DFT results

- amorphous phase of In-Ga-Zn-O with 4:1:1 cation stoichiometry, hydroxyl's O at interstitial H (charge +1): r2SCAN ΔSCF (remark: a learned potential made the glass; without the cell's charged background, about 0.2 eV higher per unit of positive charge; some sites aren't minima in HSE06; some sites include a lasting rearrangement of the glass) avg. ΔBE(O 1s) (30 sites, vs. mean O BE of the defect-free film) 1.56 eV, O 1s core-level shift (CLS) from the mean O 1s BE of the defect-free film, minimum across 30 sites 0.81 eV, O 1s core-level binding energy shift relative to the O average in the defect-free film (maximum over 30 sites) 2.37 eV, site-averaged O 1s CLS in 2-fold indium coordination (4 sites, site BE minus mean O BE in the defect-free film) 1.05 eV, mean O 1s binding-energy shift of the 4 sites coordinated by 2 In and 1 Ga, referenced to the mean for O in the defect-free film 1.64 eV, mean O 1s binding-energy shift of the 6 sites coordinated by 2 In and 1 Zn, referenced to the mean for O in the defect-free film 1.60 eV
- amorphous In-Ga oxide (In:Ga = 1:5), O atom (neighbours Ga at 1.77 Å (which has 4 O), Ga at 1.78 Å (4 O); 3.11 Å from the defect) at interstitial H (charge -1; as H on metal; nearest metals Ga at 1.5 Å, In at 2.5 Å, Ga at 2.8 Å, Ga at 2.9 Å and Ga at 3.2 Å): r2SCAN ΔSCF (remark: not checked against measurements; a learned potential made the glass; usually not the lowest form at this charge; without the cell's charged background, about 0.2 eV higher per unit of positive charge) O 1s chemical shift in binding energy, referenced to the average of all O sites in the defect-free film -0.53 eV
- MgO, substitutional scandium on the magnesium site, charge +1, atom: O with 1 Sc at 2.10 Å and 5 Mg at 2.12 to 2.14 Å, 2.1 Å from the defect: PBEsol ΔSCF on r2SCAN geometries (remark: such values missed their lab check) O 1s binding energy shift with respect to the pristine bulk 0.66 eV
- atomistic model 2 of the all-amorphous SiO₂-on-InGaZnO₄ stack, O atom (bonded to 1 N at 1.50 Å and 2 Si at 1.71 to 1.77 Å; bonded to the added N; 1.4 Å into the amorphous SiO2 from the interface) at an O vacancy with added N (charge +1; 1.6 Å into the amorphous SiO2 from the interface) in a stack: PBEsol ΔSCF on HSE06 geometries (remark: atoms' shifts narrowly missed their lab check; one small model of the interface; a final state kept from drawing electrons into an empty level) O 1s chemical shift relative to the same atom in the absence of the defect 2.78 eV, initial-state component of the O 1s CLS vs. the same atom in the defect-free cell 3.12 eV, screening part of the defect-induced O 1s core-level shift (same atom, with vs. without the defect) -0.34 eV
- amorphous phase of In-Ga-Zn-O with 1:4:1 cation stoichiometry, O atom (neighbours Ga at 1.89 Å (which has 4 O), Ga at 1.96 Å (4 O), Ga at 1.98 Å (4 O), Zn at 2.19 Å (4 O); 3.83 Å from the defect) at an O vacancy (charge +2; the missing O was bonded to 3 Ga; nearest metals Ga at 2.4 Å, Ga at 2.8 Å, Ga at 2.9 Å, Ga at 3.2 Å and Ga at 3.3 Å): r2SCAN ΔSCF (remark: not checked against measurements; a learned potential made the glass; includes a lasting rearrangement of the glass; without the cell's charged background, about 0.2 eV higher per unit of positive charge) O 1s chemical shift in binding energy, referenced to the average of all O sites in the defect-free film 1.24 eV
- amorphous In-Zn-O with In:Zn = 1:2, O atom (neighbours Zn at 1.89 Å (which has 4 O), Zn at 1.92 Å (4 O), Zn at 2.04 Å (3 O), Zn at 2.10 Å (4 O); 2.46 Å from the defect) at an O vacancy holding one H (charge -1; as H on metal; the missing O was bonded to 4 Zn; nearest metals Zn at 1.6 Å, Zn at 1.6 Å, Zn at 1.8 Å, Zn at 2.1 Å and Zn at 3.3 Å): HSE06 ΔSCF on r2SCAN geometries (remark: not checked against measurements; a learned potential made the glass; it may ionize in a larger cell; metals trap two of the electrons, and in HSE06 such forms are almost never as stable as charge +1; without the cell's charged background, about 0.2 eV higher per unit of positive charge) O 1s chemical shift in binding energy, referenced to the average of all O sites in the defect-free film -0.16 eV
- clean (0001) surface of hexagonal La₂O₃, O atom (in CHO2; bonded to C, and to 2 La of the surface) of reacted HCOOH (split into CHO2 (on La) and H (on O)), adsorbate coverage of 0.83 per nm²: r2SCAN ΔSCF on r2SCAN+rVV10 geometries (remark: not checked against measurements; other products may be lower; a little less sure, as it converged slowly) chemical shift ΔEb of the oxygen 1s binding energy relative to oxygen bonded to carbon in HCOOH vapour -2.55 eV, screening contribution to the O 1s binding energy shift with respect to O bound to C in gaseous HCOOH -2.00 eV
- HfO₂/SiO₂ on s-Si₀.₅Ge₀.₅(001) (pseudomorphic to Si), O atom (bonded to 2 Si at 1.63 to 1.66 Å with an angle of 142°; 3.4 Å from the defect's centre; 1.0 Å into the amorphous SiO2 from the Si0.5Ge0.5/SiO2 interface at the channel's upper face) at a Si dangling bond (backed by two Si and one Ge) (charge 0; spin moment 1 μB; 0.6 Å into the Si0.5Ge0.5 from the Si0.5Ge0.5/SiO2 interface at the channel's upper face) in a stack: r2SCAN ΔSCF on HSE06 geometries (remark: atoms' shifts narrowly missed their lab check; one small model of the interface; the alloy is an ordered stand-in; the mean of any spin-split line) O 1s chemical shift relative to the same atom in the absence of the defect -0.05 eV
- ZrSiO4 (I41/amd), Al on Si's site next to F on O's site, charge 0, atom: O with 1 Al at 1.70 Å and 2 Zr at 2.05 to 2.22 Å, 1.7 Å from the defect: HSE06 ΔSCF on r2SCAN geometries (remark: such values missed their lab check) O 1s binding energy shift with respect to the pristine bulk -0.76 eV
- zinc-blende GaP (F-43m), O on P's site next to O on P's site, charge -2, atom: O with 3 Ga at 1.88 to 2.01 Å, part of the defect: PBEsol ΔSCF on r2SCAN geometries (remark: such values missed their lab check; one k-point can split like atoms by about 0.3 eV) O 1s BE shift referenced to the oxygen-on-phosphorus defect with charge +1 -1.90 eV
- α-quartz O₂Si, hafnium-copper pair (Hf_Si–Cuᵢ), charge +1, atom: O with 1 Si at 1.63 Å, 1 Hf at 1.97 Å and 1 Cu at 2.05 Å, 2.0 Å from the defect: HSE06 ΔSCF on r2SCAN geometries (remark: such values missed their lab check) O 1s binding energy shift with respect to the pristine bulk 0.67 eV
- Hf₀.₅Zr₀.₅O₂/SiO₂ (IL)/Si(001), O atom (bonded to 1 Si at 1.61 Å and 1 Zr at 1.97 Å with an angle of 125°; 5.1 Å from the defect's centre; 2.2 Å into the amorphous SiO2 from the SiO2/Hf0.5Zr0.5O2 interface nearest the channel's lower face) at interstitial H (charge -1; 1.8 Å into the amorphous SiO2 from the SiO2/Hf0.5Zr0.5O2 interface nearest the channel's lower face) in a stack: PBEsol ΔSCF on HSE06 geometries (remark: atoms' shifts narrowly missed their lab check; one small model of the interface) O 1s XPS chemical shift from the mean line inside the amorphous SiO₂ on the top face of the channel in the defect-free stack -1.76 eV, ground-state part of the O 1s core-level binding-energy shift vs. the average line in defect-free a-SiO₂ on the channel's upper face -1.04 eV, ΔEFS(O 1s) relative to the mean line in defect-free amorphous SiO₂ on the channel's upper face -0.72 eV
- amorphous In-Ga-O with In:Ga = 1:1, O atom (of those within 4 Å) whose 1s level changes most at an O vacancy holding one H (charge -1; with two electrons trapped on metals): LAK ΔSCF on r2SCAN geometries (remark: not checked against measurements; a learned potential made the glass; without the cell's charged background, about 0.2 eV higher per unit of positive charge; some sites may ionize in a larger cell; some sites aren't minima in HSE06; some sites include a lasting rearrangement of the glass; most sites are probably less stable than at charge +1) avg. ΔBE(O 1s) (33 sites, vs. mean O BE of the defect-free film) -0.38 eV, O 1s core-level shift (CLS) from the mean O 1s BE of the defect-free film, minimum across 33 sites -1.35 eV, O 1s core-level binding energy shift relative to the O average in the defect-free film (maximum over 33 sites) 1.27 eV, mean O 1s binding-energy shift of the 10 sites coordinated by 2 In and 1 Ga, referenced to the mean for O in the defect-free film -0.51 eV, site-averaged O 1s CLS in 3-fold indium coordination (4 sites, site BE minus mean O BE in the defect-free film) -0.94 eV, mean O 1s binding-energy shift of the 6 sites coordinated by 3 In and 1 Ga, referenced to the mean for O in the defect-free film -0.36 eV
- amorphous Al₂O₃ on an amorphous SiO₂ substrate, O atom (bonded to 3 Al at 1.77 to 1.85 Å; 2.0 Å from the defect's centre; 1.6 Å into the amorphous Al2O3 from the interface) at an O vacancy with added 2 H (charge +2; 3.0 Å into the amorphous Al2O3 from the interface) in a stack: PBEsol ΔSCF on HSE06 geometries (remark: atoms' shifts narrowly missed their lab check; one small model of the interface) O 1s chemical shift relative to the same atom in the absence of the defect 1.97 eV, initial-state component of the O 1s CLS vs. the same atom in the defect-free cell 2.04 eV, screening part of the defect-induced O 1s core-level shift (same atom, with vs. without the defect) -0.07 eV
- hydroxylated wurtzite ZnO(0001), with 5.6 bridging OH per nm², O atom (bonded to C; 4.7 Å above the adsorbate-free surface's top heavy atom) of intact adsorbed Mo(CO)6, coverage 0.92 per nm²: r2SCAN ΔSCF on r2SCAN+rVV10 geometries (remark: not checked against measurements; the slab has an unscreened polarization field; a bond of the surface opens) shift in O 1s binding energy from O bonded to C in gaseous hexacarbonylmolybdenum -4.01 eV, initial-state part of the O 1s shift (relative to O bonded to C in gaseous hexacarbonylmolybdenum) -2.83 eV, final-state (screening) part of the O 1s shift (relative to O bonded to C in gaseous hexacarbonylmolybdenum) -1.18 eV
- HfO₄Zr (Pc, no. 7), aluminum-tungsten pair (Al_Zr–W_Hf), polar orthorhombic phase, Hf and Zr in alternate (001) planes, charge +1, atom: O with 1 W at 1.88 Å, 1 Zr at 2.11 Å and 1 Hf at 2.24 Å, 1.9 Å from the defect: PBEsol ΔSCF on r2SCAN geometries (remark: such values missed their lab check) O 1s core-level shift relative to the same site in the perfect crystal 0.39 eV, O 1s core-level shift with respect to the site-averaged pristine bulk value 0.61 eV